Calculated properties

* gas-phase dissociation GaMe2(OH)⁺ → GaMe2 + OH⁺: ωB97M-V//ωB97X-D3(BJ) (remark: not checked against measurements) dissociation energy at 0 K 8.48 eV
* NH2/NH-terminated amorphous Si3N4 (4.3 NH2/nm², 4.3 NH/nm²), reaction C5HF6O2* + H2O → Hhfac + OH* at a full inhibitor layer of hexafluoroacetylacetone (enol) (bound by Hhfac + NH2* → C5HO2F6* + NH3; 1.7 per nm²), cell footprint 1.16 nm², gas pressure set to 10 Pa: transition-state theory on optB88-vdW//r2SCAN+rVV10 (remark: r2SCAN+rVV10 missed its lab check on layers' densities and losses; its edge-sharing tetrahedra may be unusually reactive; one patch of a glass that a learned potential made; the slab has a lower form) log10 of the net rate per site in s⁻¹, ignoring competing reactions (150 °C) -10.3, log10 of the net rate per site in s⁻¹, ignoring competing reactions (250 °C) -8.3, log10 of the net rate per site in s⁻¹, ignoring competing reactions (350 °C) -7.0, log10 of the net rate per site in s⁻¹, ignoring competing reactions (450 °C) -6.1
* B(OH)2–OPO(OH)2 molecule in water, before the bond indicated by the dash is attacked: B3LYP-D4/C-PCM B-O distance (bond to the leaving group) 1.401 Å
* L12 Ir3Ti, grain-boundary-free, perfectly rough surfaces (p = 0), orientationally averaged: r2SCAN+SOC + a Boltzmann size-effect model (remark: not checked against measurements; its bulk resistivity comes from a calculation that missed its lab check) square-wire resistivity at 295 K (5 nm wide) 31.4 μΩ cm, square-wire resistivity at 295 K (10 nm wide) 22.7 μΩ cm, square-wire resistivity at 295 K (20 nm wide) 18.3 μΩ cm, square-wire resistivity at 295 K (50 nm wide) 15.7 μΩ cm
* cyclo[CH(SiH3)CHCHCHCH] ring adsorbed on the Si-terminated TiSi2(111) surface (C54 structure): detailed balance with unit sticking on r2SCAN+rVV10//rev-vdW-DF2 (remark: the same calculation in rev-vdW-DF2 missed its lab check on binding energies; some starts fell apart, so it may be short-lived) log10 of the desorption rate constant in s⁻¹ (200 °C) 10.3, log10 of the desorption rate constant in s⁻¹ (300 °C) 11.4, log10 of the desorption rate constant in s⁻¹ (400 °C) 12.2
* amorphous Al2SiO5 network, one H2 molecule, one amorphous cell, at its Al5Si1O6 ring bottleneck, nearest atom 1.75 Å from the center in the gas-free matrix, minimum penetrant–matrix distance H–O 1.90 Å: r2SCAN+rVV10 (remark: not checked against measurements; a learned potential made the glass) barrier to permeation (highest point of the easiest path through the glass, relative to the free gas) 1.31 eV, zero-point correction to the barrier to permeation 0.15 eV
* amorphous form of In2O3, O atom (bonded to 4 In; 3.99 Å from the defect) at an O vacancy (charge 0; the missing O was bonded to 3 In; nearest metals In at 1.5 Å, In at 1.8 Å, In at 3.0 Å, In at 3.6 Å and In at 3.7 Å): r2SCAN (remark: such values missed their lab check; a learned potential made the glass) quadrupole coupling C_Q of ¹⁷O -3.11 MHz, field-gradient asymmetry η 0.50
* solid Ti(hmds)(C5H5)Cl2, molecular crystal, space group P-1, 2 formula units per primitive cell: rev-vdW-DF2 (remark: this method missed its lab check on differences between like compounds; this functional's sublimation energies depend on the pseudopotentials) static sublimation energy (no vibrations) 123.3 kJ/mol, sublimation enthalpy at 298 K (estimated as the static energy minus 2RT) 118.3 kJ/mol, energy to separate the crystal into unrelaxed molecules 129.0 kJ/mol, energy change of a free molecule on relaxing from its shape in the crystal -5.7 kJ/mol
* single Cu adatom on the Ru(0001) surface whose outermost layer is one-quarter Ir: transition-state theory on RPBE with r2SCAN+rVV10's prefactor (remark: not checked against measurements; the added element's arrangement is assumed; only a scale, as the barrier is under 3 kT) rate per path of hopping in the easiest direction (400 °C) 1.9e+11 s⁻¹
* short-circuited Au(001)/KNbO3(001)/Au(001) capacitor with a tetragonal P4mm film, 17 cation planes thick, ending in NbO2, fcc Au strained to fit the film, abrupt single-domain model, planes counted from the interface that the polarization points away from: r2SCAN+rVV10 (remark: not checked against measurements) mean cation Bader charge in cation plane 13 2.83 e, mean cation Bader charge in cation plane 14 0.83 e, mean cation Bader charge in cation plane 15 2.84 e, mean cation Bader charge in cation plane 16 0.83 e, mean cation Bader charge in cation plane 17 2.77 e
* 2H-WS2 in P63/mmc, C on S's site, 2H polytype, at the measured lattice, charge 0, atom: S with 3 W at 2.39 to 2.41 Å, 4.0 Å from the defect: r2SCAN ΔSCF (remark: such values missed their lab check, which had only other elements) core-level S 2p binding-energy shift (relative to the perfect crystal) -0.09 eV, initial-state part of the S 2p shift (relative to the perfect crystal) -0.08 eV, final-state (screening) part of the S 2p shift (relative to the perfect crystal) -0.01 eV
* a-InGaZnO4 at a low density of 5.53 g/cm³, Zn atom (bonded to 4 O at 1.86 to 2.13 Å), pristine, quenched model 5: HSE06 on r2SCAN geometries (remark: such values missed their lab check; a learned potential made the glass; the sign means little, as η is near 1) quadrupole coupling C_Q of ⁶⁷Zn 27.1 MHz
* adlayer of Cp on Si-terminated HfSi(210) (axes b < c < a), lateral cell area: 2.14 nm²: optB88-vdW//rev-vdW-DF2 (remark: not checked against measurements; a forced packing, past saturation) mean formation energy per adsorbate (4.7 per nm², against CH4(g) and H2(g)) 5.47 eV
* the reaction NH* + O* → OH* + N* on Al/Co-terminated CoAl(110): harmonic transition-state theory on optB88-vdW//rev-vdW-DF2 (remark: the same calculation in rev-vdW-DF2 missed its lab check on barriers) log10 of the forward rate constant in s⁻¹ (200 °C, per site at unit coverages) -1.6, log10 of the forward rate constant in s⁻¹ (300 °C, per site at unit coverages) 1.0, log10 of the forward rate constant in s⁻¹ (400 °C, per site at unit coverages) 2.8, log10 of the backward rate constant in s⁻¹ (300 °C, per site at unit coverages) 5.7
* pristine W(110), reaction Mo(NtBu)2(NMe2)2 → Mo(NtBu)2(NMe2)* + NMe2* (Mo(NtBu)2(NMe2)2 = bis(tert-butylimido)bis(dimethylamido)molybdenum) at a full inhibitor layer of ethanol (bound by EtOH → C2H5O* + ½ H2; 6.7 per nm²), less one molecule per cell,, cell footprint 1.48 nm², gas pressure set to 10 Pa: transition-state theory on rev-vdW-DF2//r2SCAN+rVV10 (remark: not checked against measurements; its electronic state is in doubt; the reference layer relaxed to a lower form; with estimated vibrations) Arrhenius activation energy of the reaction from the adsorbed state (250 °C) 2.97 eV, log10 of the rate constant of the reaction from the adsorbed state in s⁻¹ (250 °C) -19.3, log10 of the forward rate per site in s⁻¹, ignoring the reverse reaction (250 °C) -29.3
* gas-phase reaction Si(NMe2)3(OtBu) → Si(NMe2)3 + OtBu: CCSD(T)//PBE0-D3(BJ) (remark: not checked against measurements) bond dissociation enthalpy at 298 K 516.6 kJ/mol
* the aqueous cleavage of the Si-N bond of Si(NH2)2-NH in the ring Si(NH2)2NH(SiH2NH) (a cluster model of silicon nitride) by water, 3 further explicit waters, in pure water, an alternative to the lowest path found, associative path: LC-ωPBE-D3(BJ)/SMD//B3LYP-D4 (remark: this method missed its lab check; ωB97M-V's Si-N barriers are far below those from measured etch rates) Gibbs energy barrier at 25 °C (largest rise from the reactants or any minimum reached first) 66.2 kJ/mol
* gaseous Si(OtBu)3, name: tris(tert-butoxo)silicon: binary-encounter-Bethe (BEB) theory on Hartree-Fock orbitals with an ωB97M-V threshold (remark: not checked against measurements) peak total electron-impact ionization cross section 37.7 Å², electron energy at the peak of the ionization cross section 80 eV
* gas-phase reaction Al(CH3CH(CH2)CH3)2F → Al(CH3CH(CH2)CH3)F + CH3CH(CH2)CH3: r2SCAN-D4//PBE0-D3(BJ) (remark: not checked against measurements) reaction enthalpy at 298 K 299.9 kJ/mol
* isolated neutral B–Xe atom pair, lowest-energy state found, zero impact parameter, as a function of c.m. collision energy: scalar-relativistic LDA (remark: not checked against measurements) distance of closest approach (at 1 eV) 1.984 Å, distance of closest approach (at 3 eV) 1.752 Å, distance of closest approach (at 10 eV) 1.466 Å, distance of closest approach (at 30 eV) 1.198 Å, distance of closest approach (at 100 eV) 0.889 Å, distance of closest approach (at 300 eV) 0.635 Å
* beryllium (Be) in P63/mmc, hexagonal, (01-12) surface plane, slab t = 15.8 Å, (1×1) relaxed, layer spacing at cut d = 0.44 Å, Be site 0.75 Å below top atom: r2SCAN outward displacement from the bulk site 0.06 Å, lateral displacement from the bulk site 0.09 Å, shortest Be-Be distance 2.129 Å
* Y-doped, O-deficient tetragonal ZrO2 (P42/nmc) with Y on 6.25% of cation sites and compensating vacancies on 1.56% of O sites, coherent with the (001) plane of the polar phase at -1% biaxial strain, in its own most stable orientation, one SQS supercell (Zr30Y2O63): r2SCAN+rVV10 mean Born effective charge of Y 4.00 e, mean Born effective charge of Zr 5.41 e, mean Born effective charge of O -2.71 e
* the aqueous oxidation of the Si-H bond of Si(SiH3)2(OH)-H (a cluster model of silicon) by HO2⁻, 3 further explicit waters, etchant at 1 mol/L, multistep oxidation: LC-ωPBE-D3(BJ)/SMD//B3LYP-D4 (remark: this method missed its lab check; the change with temperature is unreliable) log10 of the Eyring rate per bond in s⁻¹ (80 °C, 1 mol/L of etchant) 0.1
* 4H-SiC in P63mc, N on C's site, 4H polytype, charge +1, C3v symmetry, atom: the defect's N, with 4 Si as neighbours: r2SCAN single-atom (Einstein) wavenumber (stiffest axis, with all other atoms held) 600 cm-1, single-atom (Einstein) wavenumber (middle axis, with all other atoms held) 598 cm-1, single-atom (Einstein) wavenumber (softest axis, with all other atoms held) 596 cm-1
* In-Zn-O in the amorphous phase (In:Zn at. ratio 5:1), O atom (bonded to 3 In and 1 Zn; to 2 In and 1 Zn without the defect; 3.71 Å from the defect) at an O vacancy (charge 0; the missing O was bonded to 4 In; nearest metals In at 2.1 Å, In at 2.2 Å, In at 2.6 Å, In at 2.7 Å and Zn at 3.3 Å): HSE06 on r2SCAN geometries (remark: such values missed their lab check; a learned potential made the glass; the structure isn't a minimum in HSE06) quadrupole coupling C_Q of ¹⁷O 3.33 MHz
* otherwise H-terminated Si(001)-(2×1), reaction GeH3* + H* → GeH2* + H2(g) (elimination from an adsorbed fragment; the group's H leaves with the other site's H) at the two atoms of one dimer (Ge-GeH3 and Ge-H), lateral cell area of 2.36 nm²: rev-vdW-DF2//r2SCAN+rVV10 (remark: not checked against measurements) reaction energy (to the separated products, at the best site found) 0.98 eV
* acetic acid adsorbed on hydroxylated rutile SnO2(110), with 4.7 terminal OH and 4.7 bridging OH per nm², intact molecule, surface coverage 0.78 nm^-2: r2SCAN+rVV10 deformation energy of the surface 0.54 eV, deformation energy of the adsorbate 0.24 eV, interaction energy of the deformed adsorbate and surface -1.59 eV, nonlocal dispersion term of the adsorption energy -0.19 eV
* TiCl(H2O)5²⁺ (aq), doublet state, octahedral geometry: B3LYP-D4/C-PCM with no outer waters highest harmonic wavenumber 3812 cm-1
* gas-phase dissociative electron attachment e⁻ + MoCp(NH2)2 → Mo(NH2)2⁻ + Cp: ωB97M-V//ωB97X-D3(BJ) (remark: not checked against measurements; a ground state's spin is unsure) thermochemical threshold energy at 0 K 2.91 eV
* the bcc Mo(110) / MnP-type PtSi(010) junction, listed from the bottom up, matched at 14:3 surface cells, strained by up to 2.1%, each crystal's close-packed rows turned from the last one's by 6°: PBEsol + Landauer transport (remark: the same calculation in r2SCAN missed its lab check on sharp joins of pure metals; an idealized interface) specific resistance 2.35 fΩ m², mean electron reflection probability (incident from the lower Mo) 78.5 %, mean electron reflection probability (incident from the upper PtSi) 40.5 %, Landauer conductance per area 0.2534 ×10¹⁵ S/m²
* α-AlF3(01-12) carrying one AlF3 adspecies, ligand transfer F* + NbCl5 → Cl* + NbFCl4, which hands Cl to the added Al atom (originally bonded to 5 F), A = 1.92 nm² per surface cell: rev-vdW-DF2//r2SCAN+rVV10 (remark: r2SCAN+rVV10 missed its lab check on barriers; a higher saddle may lie on the way; a lower path may exist; the barrier may be largely the molecule's release from another site) activation barrier (from the adsorbed state) 1.41 eV, transition-state energy (relative to the separated reactants) -0.05 eV, reverse barrier (from the adsorbed products) 1.18 eV, overall barrier (largest rise from any state to a later one, desorption included) 1.56 eV
* BH2I* on Mo(321): rev-vdW-DF2 zero-point energy change on adsorption 0.01 eV, net Bader charge on the adsorbate -0.82 e, work function change on adsorption (one adsorbate per 1.11 nm²) -0.11 eV, highest harmonic wavenumber of the adsorbate 2062 cm-1